Computed values

gas-phase ligand-exchange reaction RhCl3 + SiH2I2 → RhCl2I + SiH2ClI
functional: transition-state theory with Eckart tunneling on ωB97M-V//ωB97X-D3(BJ)
remark: not checked against measurements; a ground state's spin is unsure; needs a change of spin, so may be far slower; overstated, as the saddle lies below the reactants
log10 of the ratio of the singlet-path reaction rate to the collision rate at 100 °C in the high-pressure limit: -0.1
log10 of the ratio of the singlet-path reaction rate to the collision rate at 200 °C in the high-pressure limit: -0.9
log10 of the ratio of the singlet-path reaction rate to the collision rate at 300 °C in the high-pressure limit: -1.7
log10 of the ratio of the singlet-path reaction rate to the collision rate at 400 °C in the high-pressure limit: -2.4

gas-phase ligand exchange SiH2I2 + Al(N(CH3)2)3 → SiH2IN(CH3)2 + Al(N(CH3)2)2I
functional: transition-state theory with Eckart tunneling on ωB97M-V//ωB97X-D3(BJ)
remark: not checked against measurements; overstated, as the saddle lies below the reactants
base-10 logarithm of the high-pressure-limit probability of reaction per collision at 100 °C: -5.3
base-10 logarithm of the high-pressure-limit probability of reaction per collision at 200 °C: -5.5
base-10 logarithm of the high-pressure-limit probability of reaction per collision at 300 °C: -5.7
base-10 logarithm of the high-pressure-limit probability of reaction per collision at 400 °C: -5.7

gas-phase ligand-exchange reaction RhF6 + TiCl4 → RhClF5 + TiCl3F
functional: transition-state theory with Eckart tunneling on ωB97M-V//ωB97X-D3(BJ)
remark: not checked against measurements; in ωB97M-V at 300 °C it's limited by collisions, so only an upper bound; overstated, as the saddle lies below the reactants; the pair may be trapped as a complex
base-10 logarithm of the high-pressure-limit probability of reaction per collision at 100 °C: 0.0
base-10 logarithm of the high-pressure-limit probability of reaction per collision at 200 °C: 0.0
base-10 logarithm of the high-pressure-limit probability of reaction per collision at 300 °C: 0.0
base-10 logarithm of the high-pressure-limit probability of reaction per collision at 400 °C: 0.0

gas-phase metathesis reaction Mo(N(CH3)2)4 + Al(CH3)3 ⟶ Mo(N(CH3)2)3(CH3) + Al(N(CH3)2)(CH3)2
functional: transition-state theory with Eckart tunneling on ωB97M-V//ωB97X-D3(BJ)
remark: not checked against measurements; overstated, as the saddle lies below the reactants
base-10 logarithm of the high-pressure-limit probability of reaction per collision at 100 °C: -5.8
base-10 logarithm of the high-pressure-limit probability of reaction per collision at 200 °C: -5.7
base-10 logarithm of the high-pressure-limit probability of reaction per collision at 300 °C: -5.6
base-10 logarithm of the high-pressure-limit probability of reaction per collision at 400 °C: -5.5

gas-phase formation of MoO(OOH)F3 and HF from MoOF4 and H2O2 by protonolysis
functional: transition-state theory with Eckart tunneling on ωB97M-V//ωB97X-D3(BJ)
remark: this method missed its lab check on rates
base-10 logarithm of the high-pressure-limit probability of reaction per collision at 100 °C: -9.4
base-10 logarithm of the high-pressure-limit probability of reaction per collision at 200 °C: -8.4
base-10 logarithm of the high-pressure-limit probability of reaction per collision at 300 °C: -7.7
base-10 logarithm of the high-pressure-limit probability of reaction per collision at 400 °C: -7.2

gas-phase ligand-exchange reaction SiF3CH3 + Al(CH3)3 → SiF2(CH3)2 + Al(CH3)2F
functional: transition-state theory with Eckart tunneling on ωB97M-V//ωB97X-D3(BJ)
remark: not checked against measurements
base-10 logarithm of the high-pressure-limit probability of reaction per collision at 100 °C: -12.9
base-10 logarithm of the high-pressure-limit probability of reaction per collision at 200 °C: -11.5
base-10 logarithm of the high-pressure-limit probability of reaction per collision at 300 °C: -10.5
base-10 logarithm of the high-pressure-limit probability of reaction per collision at 400 °C: -9.8

homogeneous gas reaction in which MoBr4 oxidatively adds H2O to afford MoH(OH)Br4
functional: transition-state theory with Eckart tunneling on ωB97M-V//ωB97X-D3(BJ)
remark: this method missed its lab check on rates; a lower saddle may exist; needs a change of spin, so may be far slower; another path, which needs no crossing of spins, may set the rate; may be far slower at low pressure
log10 of the ratio of the singlet-path reaction rate to the collision rate at 100 °C in the high-pressure limit: -35.0
log10 of the ratio of the singlet-path reaction rate to the collision rate at 200 °C in the high-pressure limit: -28.5
log10 of the ratio of the singlet-path reaction rate to the collision rate at 300 °C in the high-pressure limit: -24.2
log10 of the ratio of the singlet-path reaction rate to the collision rate at 400 °C in the high-pressure limit: -21.2

gas-phase protolysis Ti(N(CH3)2)3Cp + HI → Ti(N(CH3)2)3I + CpH
functional: transition-state theory with Eckart tunneling on ωB97M-V//ωB97X-D3(BJ)
remark: this method missed its lab check on rates; a far lower saddle may exist
base-10 logarithm of the high-pressure-limit probability of reaction per collision at 100 °C: -18.9
base-10 logarithm of the high-pressure-limit probability of reaction per collision at 200 °C: -15.9
base-10 logarithm of the high-pressure-limit probability of reaction per collision at 300 °C: -13.9
base-10 logarithm of the high-pressure-limit probability of reaction per collision at 400 °C: -12.6

gas-phase formation of W(OH)4F2 and HF from W(OH)3F3 and H2O by protonolysis
functional: transition-state theory with Eckart tunneling on ωB97M-V//ωB97X-D3(BJ)
remark: this method missed its lab check on rates
base-10 logarithm of the high-pressure-limit probability of reaction per collision at 100 °C: -13.3
base-10 logarithm of the high-pressure-limit probability of reaction per collision at 200 °C: -11.6
base-10 logarithm of the high-pressure-limit probability of reaction per collision at 300 °C: -10.4
base-10 logarithm of the high-pressure-limit probability of reaction per collision at 400 °C: -9.6

homogeneous gas reaction in which Pt(PF3)3 oxidatively adds HI to afford PtHI(PF3)3
functional: transition-state theory with Eckart tunneling on ωB97M-V//ωB97X-D3(BJ)
remark: this method missed its lab check on rates; a lower saddle may exist; part of the path wasn't followed, so the barrier may be higher; overstated, as the saddle lies below the reactants; may be far slower at low pressure
base-10 logarithm of the high-pressure-limit probability of reaction per collision at 100 °C: -2.0
base-10 logarithm of the high-pressure-limit probability of reaction per collision at 200 °C: -2.3
base-10 logarithm of the high-pressure-limit probability of reaction per collision at 300 °C: -2.6
base-10 logarithm of the high-pressure-limit probability of reaction per collision at 400 °C: -2.7

homogeneous gas reaction SiH(CH3)3 + NH2 → SiH(CH2)(CH3)2 + NH3 (abstraction route)
functional: transition-state theory with Eckart tunneling on ωB97M-V//ωB97X-D3(BJ)
base-10 logarithm of the high-pressure-limit probability of reaction per collision at 100 °C: -7.7
base-10 logarithm of the high-pressure-limit probability of reaction per collision at 200 °C: -7.0
base-10 logarithm of the high-pressure-limit probability of reaction per collision at 300 °C: -6.5
base-10 logarithm of the high-pressure-limit probability of reaction per collision at 400 °C: -6.2

the gas-phase ligand exchange SiBr4 + SiH2I2 → SiBr3I + SiH2BrI
functional: transition-state theory with Eckart tunneling on ωB97M-V//ωB97X-D3(BJ)
remark: not checked against measurements
base-10 logarithm of the high-pressure-limit probability of reaction per collision at 100 °C: -30.4
base-10 logarithm of the high-pressure-limit probability of reaction per collision at 200 °C: -25.2
base-10 logarithm of the high-pressure-limit probability of reaction per collision at 300 °C: -21.8
base-10 logarithm of the high-pressure-limit probability of reaction per collision at 400 °C: -19.4